Computed values

According to r²SCAN, Sn$_3$Ge$_2$Si$_3$ in P3m1 (at 2 GPa) has a V/N of 25 A^3/atom.

According to GGA-PBEsol, the strontium mercury silicide SrHgSi in P6$_3$/mmc (+1.6% uniaxial strain along [0001]) has a V/N of 26 A^3/atom.

At the r²SCAN level, intermetallic LaAg$_5$ in F-43m shows a V/N of 20 A^3/atom.

According to HSEsol, TiVGe in I4/mmm (-0.5% uniaxial strain along [100]) has a V/N of 14 A^3/atom.

According to r²SCAN, CGe in C2/m has a V/N of 12 A^3/atom.

At the N12 level, Al$_5$N$_4$As in I-4m2 shows a V/N of 12 A^3/atom.

At the GFN1-xTB (tight binding) level, Si$_3$C in R3m (at 7.5 GPa) shows a V/N of 15 A^3/atom.

According to PET-MAD-S 1.6 (machine-learned potential), Hg3Zn3S4Se2 in P3m1 has a V/N of 24 A^3/atom.

At the GGA-PBEsol level, GaAlPAs in R3m shows a V/N of 22 A^3/atom.

At the optPBE-vdW level, AlB$_2$N$_3$ in I-4m2 (at 6 GPa) shows a V/N of 7 A^3/atom.

At the LDA level, the lithium strontium copper fluoride LiSrCuF$_6$ in P312 shows a V/N of 12 A^3/atom.

According to GGA-PBEsol, GaBAsSb in Pmm2 has a V/N of 20 A^3/atom.

At the SevenNet-0 (machine-learned potential) level, Ca$_2$Pd$_4$SiGeSb$_2$ in Amm2 shows a V/N of 21 A^3/atom.

At the rVV10 level, Sc$_3$AsS$_2$Se$_4$ in Cm (+0.75% uniaxial strain along [010]) shows a V/N of 23 A^3/atom.

According to PET-MAD-S 1.6 (machine-learned potential), the lead cadmium tin selenide PbCdSn$_2$Se$_4$ in P2/m (+0.75% uniaxial strain along [100]) has a V/N of 27 A^3/atom.

At the PET-OMAD-S (machine-learned potential) level, Au$_2$CdSnSeTe$_3$ in Cm shows a V/N of 31 A^3/atom.